Crystal  Symmetry  Theory  Volume [Å³ per atom]
Hf2TiS6  C2/m  r²SCAN+rVV10  21